We ran r²SCAN on Ca₂PdZn₂ (C2/c, No. 15) and found that its field gradient Vzz (Ca) is -0.37 ×10²¹ V/m², its field gradient's asymmetry (Ca) is 0.59, its quadrupole coupling size (Ca) is 0.369 MHz, its highest NQR line (Ca) is 0.076 MHz, its field gradient Vzz (Pd) is 1.36 ×10²¹ V/m² and its field gradient's asymmetry (Pd) is 0.48.

When Sm₂Zn(SO₄)₂(TeO₃)₂ (P1̄, No. 2) is calculated with r²SCAN, the field gradient Vzz (S) is 1.99 ×10²¹ V/m², the field gradient's asymmetry (S) is 0.61, the quadrupole coupling size (S) is 3.33 MHz and the highest NQR line (S) is 1.77 MHz.

We ran r²SCAN on Ti₈Sn₂Bi (C2/m, No. 12) and found that its field gradient Vzz (Sn) is 8.19 ×10²¹ V/m², its field gradient's asymmetry (Sn) is 0.37, its field gradient Vzz (Bi) is -12.3 ×10²¹ V/m², its field gradient's asymmetry (Bi) is 0.09, its quadrupole coupling size (Bi) is 126 MHz and its highest NQR line (Bi) is 20.9 MHz.

We ran r2SCAN+rVV10 on Cs3AgPo (P63/m) and found that its field gradient Vzz (Po) is -7.66 ×10²¹ V/m² and its field gradient's asymmetry (Po) is 0.00.

We ran r²SCAN on Na2PaTaN4 (P2/m) and found that its field gradient Vzz (Pa) is 64.0 ×10²¹ V/m², its field gradient's asymmetry (Pa) is 0.53, its field gradient Vzz (Ta) is -23.3 ×10²¹ V/m², its field gradient's asymmetry (Ta) is 0.72, its quadrupole coupling size (Ta) is 1786 MHz and its highest NQR line (Ta) is 362 MHz.

When SrAu₉Al₃ (C2/m, No. 12) is calculated with r²SCAN, the field gradient Vzz (Sr) is 1.93 ×10²¹ V/m², the field gradient's asymmetry (Sr) is 0.41, the quadrupole coupling size (Sr) is 14.2 MHz and the highest NQR line (Sr) is 2.33 MHz.

When MgSb2Te4 (R-3m) is calculated with r2SCAN+rVV10, the field gradient Vzz (Mg) is 0.016 ×10²¹ V/m², the field gradient's asymmetry (Mg) is 0.00, the quadrupole coupling size (Mg) is 0.077 MHz, the highest NQR line (Mg) is 0.023 MHz, the field gradient Vzz (Sb) is 0.53 ×10²¹ V/m² and the field gradient's asymmetry (Sb) is 0.00.

When CsLiYBr5 (C2/c) is calculated with r2SCAN+rVV10, the field gradient Vzz (Cs) is 7.00 ×10²¹ V/m², the field gradient's asymmetry (Cs) is 0.48, the quadrupole coupling size (Cs) is 0.581 MHz, the highest NQR line (Cs) is 0.121 MHz, the field gradient Vzz (Li) is -0.034 ×10²¹ V/m² and the field gradient's asymmetry (Li) is 0.66.

We ran r2SCAN+rVV10 on Rb2TlAgCl6 (P21/c) and found that its field gradient Vzz (Ag) is 0.91 ×10²¹ V/m² and its field gradient's asymmetry (Ag) is 0.69.

We ran r²SCAN on zircon ThGeO₄ and found that its field gradient Vzz (Th) is 0.28 ×10²¹ V/m², its field gradient's asymmetry (Th) is 0.00, its quadrupole coupling size (Th) is 21.4 MHz, its highest NQR line (Th) is 6.42 MHz, its field gradient Vzz (Ge) is -5.65 ×10²¹ V/m² and its field gradient's asymmetry (Ge) is 0.00.

We ran r²SCAN on Ba₅Au₅Zn₂ (C2/m, No. 12) and found that its field gradient Vzz (Zn) is 6.18 ×10²¹ V/m², its field gradient's asymmetry (Zn) is 0.15, its quadrupole coupling size (Zn) is 18.2 MHz and its highest NQR line (Zn) is 5.44 MHz.

We ran r²SCAN on RaB₂O₄ (Pbcn, No. 60) and found that its field gradient Vzz (Ra) is -12.7 ×10²¹ V/m², its field gradient's asymmetry (Ra) is 0.96, its field gradient Vzz (B) is 2.50 ×10²¹ V/m², its field gradient's asymmetry (B) is 0.54, its quadrupole coupling size (B) is 2.46 MHz and its highest NQR line (B) is 1.29 MHz.

We ran r²SCAN on Ba₂Pt₆GeAs (R3̄m, No. 166) and found that its field gradient Vzz (Ba) is -7.23 ×10²¹ V/m², its field gradient's asymmetry (Ba) is 0.00, its quadrupole coupling size (Ba) is 41.2 MHz, its highest NQR line (Ba) is 20.6 MHz, its field gradient Vzz (Ge) is -9.83 ×10²¹ V/m² and its field gradient's asymmetry (Ge) is 0.00.

We ran r²SCAN on CoAl₆Ge₂ (P6̄2m, No. 189) and found that its field gradient Vzz (Co) is 1.23 ×10²¹ V/m², its field gradient's asymmetry (Co) is 0.00, its quadrupole coupling size (Co) is 12.5 MHz, its highest NQR line (Co) is 2.68 MHz, its field gradient Vzz (Ge) is 3.38 ×10²¹ V/m² and its field gradient's asymmetry (Ge) is 0.00.

We ran r2SCAN+rVV10 on moschelite (HgI) and found that its field gradient Vzz (I) is 44.3 ×10²¹ V/m², its field gradient's asymmetry (I) is 0.00, its quadrupole coupling size (I) is 736 MHz and its highest NQR line (I) is 221 MHz.

When BaAg₄Se₃ (Cmcm, No. 63) is calculated with r²SCAN, the field gradient Vzz (Ba) is 3.47 ×10²¹ V/m², the field gradient's asymmetry (Ba) is 0.78, the quadrupole coupling size (Ba) is 19.8 MHz and the highest NQR line (Ba) is 10.9 MHz.